Simulation summary

At the DFT-HSE06 level, Br(Te) (site 2 of 2) in orthorhombic In2CaTe4 in Cccm (1 of 16 replaced) (remark: doubtful: it includes the strain energy of another functional's geometry) shows an energy of substitution of 0.0 eV.
According to DFT-HSE06, the tetragonal PdRh2Ti3 (110) surface in P4/mmm (slab thickness = 6.1 Å) has a calculated energy gap of 0.0 eV.
At the DFT (LDA) level, the tetragonal ZnCoRhTa (100) surface in I-4m2 (slab thickness = 4.0 Å) (remark: doubtful: it includes the strain energy of another functional's geometry) shows a surface energy of 2.9 J/m^2.
According to vdW-DF-cx, Ni(i)^0 in tetragonal GaNi5Se8 in I-4m2 (supercell of 28 atoms) has a N(E) within ~0.4 eV of EF of 0.669 states/eV per atom.
According to MS-B86bl, the rhombohedral Au3Mg4As (10-10) surface in R-3m (slab thickness = 4.0 Å) has a N(E) within ~0.2 eV of EF of 0.277 states/eV per atom.
At the DFT-PBEsol level, MgLaInSiO6 in I-4 shows a formation enthalpy of -2.7 eV per atom.
According to DFT (LDA), the tetragonal Mn2TaHf (110) surface in P4/mmm (slab thickness = 8.7 Å) has a N(E) within ~0.2 eV of EF of 1.079 states/eV per atom, a DOS spin polarization near EF of -27.81 % and a max. atomic spin moment ms of 1.455 μ_B.
At the DFT-r2SCAN level, the hexagonal AuCaAs (11-20) surface in P-6m2 (slab thickness = 19.5 Å) shows an E_vac − EF of 3.9 eV.
At the BLYP level, Cd(Ti) (15-fold site) in hexagonal pentatitanium trisilicide in P63/mcm (1 of 20 replaced) shows a N(E) within ~0.4 eV of EF of 0.741 states/eV per atom.
According to DFT-PBEsol, the orthorhombic Sn2Al2Sr3 (100) surface in Immm (slab thickness = 8.9 Å) has a surface energy of 0.9 J/m^2.
According to SCAN+rVV10, As(Mn)^0 in monoclinic H2MnAsO5 in C2/c (supercell of 36 atoms) (remark: not the ground state) has a total spin moment per cell of 12 μ_B and a max. atomic spin moment ms of 3.682 μ_B.
According to DSH, V(Ga)^0 in tetragonal ordered In0.25Ga0.25Al0.5N in P-42c (supercell of 32 atoms) has a calculated ε(lowest unoccupied) − ε(highest occupied) of 0.000 eV, a total spin moment per cell of 1 μ_B and a max. atomic spin moment ms of 0.207 μ_B.
According to DFT-HSE06, Te(Se) (site 1 of 4) in monoclinic Zn3SSe2 in Cm (1 of 12 replaced) has a calculated widest DOS gap near the Fermi level EF of 2.360 eV and a calculated ε(lowest unoccupied) − ε(highest occupied) of 2.360 eV.
At the PBEsol+DMFT level, B(i)^0 in tetragonal Al2FeB2 in P4/mbm (supercell of 40 atoms) shows a max. long-lived d moment (PM state) of 0.334 μ_B and a largest instantaneous d-shell magnetic moment of 1.656 μ_B.
According to MS0, AgF2 in I4/mcm (remark: doubtful: it includes the strain energy of another functional's geometry) has a formation enthalpy of -1.1 eV per atom. When AgF2 (Pbca) is measured, the formation enthalpy is -359.6 kJ/mol, or -1.242 eV/atom (298 K).
According to DFT-HSE06, V(Mg)^0 (site 4 of 4) in tetragonal Y2Mg3 in P4/mmm (40-site supercell, μ_Y at the Y-rich limit) (remark: doubtful: it includes the strain energy of another functional's geometry) has a formation enthalpy of 1.5 eV.
At the DFT-HSE06 level, the orthorhombic gadolinium indate (001) surface in Pnma (slab thickness = 8.3 Å) shows a max. atomic spin moment ms of 6.937 μ_B.
According to DFT-r2SCAN, hexagonal Pd2YSb in P63/mmc has a calculated energy gap of 0.0 eV.
At the DFT-r2SCAN level, V(Hf)^0 (site 1 of 2) in rhombohedral InHf4Te8 in R-3m (supercell of 26 atoms) shows a N(E) within ~0.4 eV of EF of 0.277 states/eV per atom.
According to SevenNet-0 (machine-learned potential), W(V) (site 2 of 2) in hexagonal InV4C2Sb in P-6m2 (1 of 16 replaced) has an energy of substitution of 0.7 eV.
At the TM level, Ga(Ge) in wurtzite-stannite HgCu2GeS4 (1 of 4 replaced) (remark: doubtful: it includes the strain energy of another functional's geometry) shows an energy of substitution of -0.6 eV.
According to DFT (LDA), Na3Ba3Sb2Bi in P-62m (remark: doubtful: it includes the strain energy of another functional's geometry) has a formation enthalpy of -0.9 eV per atom.
According to DFT-r2SCAN, cubic TlHg2La in Fm-3m has a N(E) within ~0.4 eV of EF of 0.433 states/eV per atom.
At the r2SCAN+D3(BJ)-ATM level, Ti(Al)^0 in rhombohedral AlTi2C in R-3m (supercell of 28 atoms) shows a N(E) within ~0.4 eV of EF of 0.560 states/eV per atom.